DFT results

| formula | space group | case | functional | result |
|---|---|---|---|---|
| monoclinic PtNiGeSi | Pm | - | LDA | a 5.411 Å; lattice constant b 3.460 Å; lattice constant c 5.835 Å; ρ 10.78 g/cm3; average nearest-neighbour interatomic distance 2.334 Å; lattice parameter β (conventional cell) 90.47 deg |
| monoclinic GeSn2N4 | P21/m | +5.4% [100]/[010] shear strain | PBEsol | average nearest-neighbour interatomic distance 1.924 Å; shortest N–neighbor distance in the first coordination shell 1.837 Å; maximum first-shell bond length around nitrogen 2.063 Å |
| tetragonal Ce2Ni2In | P4/mbm | - | SevenNet-0 (machine-learned potential) | V/N 20.5 Å3/atom |
| HfWN2 | P-6m2 | - | SevenNet-0 (machine-learned potential) | polycrystalline shear modulus in the Voigt-Reuss-Hill approximation 73.25 GPa; Young's modulus (Voigt–Reuss–Hill average) 202.5 GPa; second-order elastic constant C11 411.7 GPa; second-order elastic constant C12 263.3 GPa; second-order elastic constant C13 193.0 GPa; second-order elastic constant C33 453.8 GPa |